Calculated properties

Q: What does HSE06 hybrid DFT give for GaBF4 (space group I-42m)?
A: The electronic dielectric constant is 2.21, the refractive index is 1.49, the refractive index anisotropy (Δn) is 0.023, the below-bandgap Fresnel reflectance is 0.038 and the αel is 6.32 Å³ per formula unit.

Q: What does r2SCAN+U give for CrNiF₆ (space group R3̄)?
A: The maximum phonon frequency is 706 cm-1, the highest LO phonon frequency at Γ is 706 cm-1, the phonon band centre is 318 cm-1, the Debye temperature from the first moment of the phonon density of states is 610 K, the max. phononic bandgap width is 19 cm-1 and the ZPVE is 59.1 meV/atom.

Q: What does r2SCAN+rVV10 give for CuAu-ordered AlCuSe₂ (space group P4̄m2)?
A: The distance between the nearest aluminum and selenium atoms is 2.46 angstrom and the distance between the nearest copper and selenium atoms is 2.46 angstrom.

Task: estimate the r2SCAN meta-GGA result for Au₂BaF₈ (space group I422).
Answer: single-axis rms displacement u_rms (Ba, 298 K) 0.132 angstrom, single-axis rms displacement u_rms (Au, 298 K) 0.134 angstrom and single-axis rms displacement u_rms (F, 298 K) 0.186 angstrom